Computed values

We ran r²SCAN+rVV10 on Cs2SrTe2O6 (R-3m) and found that its formation energy per atom is -1.88 eV per atom.

We ran r²SCAN on MgY2BaO5 (Immm) and found that its max. principal κL (300 K, BTE, r2SCAN) is 4.70 W/mK, its r2SCAN BTE mean free path Λ50 at 50% thermal conductivity accumulation at 300 K is 5.9 nm, its r2SCAN-BTE orientationally averaged lattice thermal conductivity at 300 K in the isotopically pure limit is 3.91 W/mK and its τ_4ph⁻¹/τ_tot⁻¹ for heat-carrying modes (r2SCAN-BTE, T = 300 K) is 11 %.

We ran r²SCAN on rubidium perrhenate (RbReO4) (I41/a) and found that its magnetic moment is 0.00 μB per atom.

We ran HSE06 on SnSbSe2Cl (R3m) and found that its calculated electronic band gap is 1.18 eV.

When Ti2TcPd (Fm-3m) is calculated with PBEsol with the coupling to phonons, the γ is 11.75 mJ/(mol K²).

When RuY2H2 (I4/mmm) is calculated with PBE, the density is 6.19 g/cm^3, the energy relative to the most stable decomposition products is 56 meV/atom, the E_coh is 4.43 eV per atom and the electronic density of states at the Fermi level N(EF) is 0.37 per eV per atom.

We ran PBEsol, quasi-harmonic to first order on LaI (P63/mmc) and found that its mean linear thermal expansivity at 300 K calculated with the PBEsol functional is 15.3 10⁻⁶/K, its DFT-PBEsol average linear TEC in the range 300–1000 K is 15.9 10⁻⁶/K and its PBEsol Grüneisen parameter γ at 300 K is 1.76.

When IrNi2Nb (Pmmn) is calculated with PBEsol, the formation energy per atom is -0.42 eV per atom.

When ScNaS2 (R-3m) (temperature: 300, bands: hse06, carriers: holes, doping: 19) is calculated with r²SCAN's bands fitted to HSE06's (with spin-orbit coupling), the bandgap of the input band structure (HSE06 with SOC) is 2.70 eV.

We ran HSE06 on Au2BrCl (Pmma) and found that its calculated smallest valence-to-conduction band separation at the same k-point is 2.72 eV.

We ran r²SCAN+rVV10 on Mg5SiSb2 (R-3m) and found that its volume is 24.1 Å³/atom.

When HgPb2O2I2 (C2/m) is calculated with r²SCAN+rVV10, the calculated smallest valence-to-conduction band separation at the same k-point is 2.27 eV.

We ran r²SCAN+rVV10 on CdCuCsSb4 (I-4m2) and found that its magnetic moment is 0.00 μB per atom.

When ruthenium arsenide (RuAs) (Pnma) is calculated with r²SCAN, the magnetic moment is 0.00 μB per atom.

We ran r²SCAN on Bi4Pb2Rh6Cs3 (I4/mmm) and found that its root-mean-square Fermi speed ⟨v_F²⟩^(1/2) is 5.43 10⁵ m/s and its ratio of the second-smallest to the smallest plasma frequency is 3.3.

We ran HSE06 on TaCu2RbS4 (Pbcm) and found that its calculated smallest valence-to-conduction band separation at the same k-point is 3.01 eV.

When thallium tungstate (Tl2WO4) (F-43m) is calculated with r²SCAN+rVV10, the magnetic moment is 0.00 μB per atom.

When MgKBO3 (P213) is calculated with r²SCAN, the density is 2.57 g/cm^3, the energy relative to the most stable decomposition products is 1 meV/atom and the E_coh is 5.51 eV per atom. Measurements on MgKBO3 (P213) find a density of 2.543 g/cm³ (powder, X-ray density, X-ray diffraction).

We ran r²SCAN on NiSc2As (Amm2) and found that its volume is 17.7 Å³/atom.

When NaBi2InO6 (P3) (element: Bi) is calculated with r²SCAN, harmonic, the softest optical mode frequency at the Γ point (r2SCAN, negative for an unstable mode) is 44 cm⁻¹, the highest optical phonon frequency at the Gamma point calculated with r2SCAN without LO/TO splitting is 671 cm⁻¹, the softest cell-doubling zone-boundary phonon in r2SCAN (imaginary frequencies given as negative) is 24 cm⁻¹, the largest imaginary phonon frequency (r2SCAN, given as negative, 0 if none) is 0 cm⁻¹, the max. phonon freq. (r2SCAN) is 674 cm⁻¹ and the average phonon frequency ⟨ω⟩ calculated with r2SCAN is 283 cm⁻¹.

We ran r²SCAN on calcium bromide chloride (CaBrCl) (P4/nmm) and found that its formation energy per atom is -2.44 eV per atom.

We ran PBEsol against the same mixture on Mg3Cu2Sn3 (Imm2) (compare: mixture) and found that its E(compound) − E(competing-phase mixture) in PBEsol is 58 meV/atom.

We ran r²SCAN, from the Fermi surface on Ta5Ge3 (I4/mcm) and found that its direction-averaged plasma frequency is 2.49 eV.

When Zn2ReGe2 (Fmmm) is calculated with r²SCAN, the density is 8.12 g/cm^3, the E_coh is 3.55 eV per atom and the electronic density of states at the Fermi level N(EF) is 0.277 per eV per atom.